Computed values

We ran r²SCAN+rVV10 on PbBi2Te4 [R3m] and found that its ΔE_f is -0.30 eV per atom. When PbBi2Te4 (R-3m) is measured, the formation enthalpy is -150 kJ/mol. We ran DFT (PBE) on GdO2H [R-3m, No. 166] and found that its ΔE_f is -2.48 eV per atom. When cesium lithium manganese telluride (CsLiMnTe2) [I-4m2, No. 119] is calculated with r²SCAN+rVV10, the ΔE_f is -1.10 eV per atom. We ran DFT (r2SCAN) on copper manganese oxide (Cu3MnO5) [P2/m, No. 10] and found that its ΔE_f is -1.16 eV per atom. When B2O3 [C2, No. 5] (ISPIN = 1) is calculated with DFT (PBE), the ΔE_f is -2.38 eV per atom. Experimentally, B2O3 (phase not stated) has a formation enthalpy of -302 kcal/mol (298 K, crystalline). We ran r²SCAN+rVV10 on KHgBi intermetallic [Pnma, No. 62] and found that its ΔE_f is -0.37 eV per atom. We ran r²SCAN+rVV10 on BaSi3P2Se4 [C2, No. 5] and found that its ΔE_f is -0.79 eV per atom. When P4S12 [P1] is calculated with r²SCAN+D4, the ΔE_f is -0.07 eV per atom. When Bi4Ge3Te9 [R-3m, No. 166] is calculated with r²SCAN+rVV10, the ΔE_f is -0.17 eV per atom. We ran DFT (r2SCAN) on PbLuO2Cl [P21/m] and found that its ΔE_f is -2.56 eV per atom. We ran DFT (r2SCAN) on ThIrAl [Pnma] and found that its ΔE_f is -1.01 eV per atom. We ran DFT (r2SCAN) on LaY2Ir9 intermetallic [R-3m, No. 166] and found that its ΔE_f is -0.64 eV per atom.